First-principles data

According to r²SCAN on r²SCAN+rVV10 geometries, a surface Ru atom (bonded to 2 H and 9 Ru; 1.2 Å below the adsorbate-free surface's top heavy atom) beside the adsorbed product of the step H2 → H* + H* (H2 dissociates at a bond to H) on 0.25 ML O(hcp)/Ru(0001)-(2×2) (surface coverage 0.99 nm⁻²) (remark: the product may have lower forms) has a Bader charge of Ru (ground state) of 0.10 e and a Bader charge of Ru (with the core hole, counting its charge) of -0.22 e.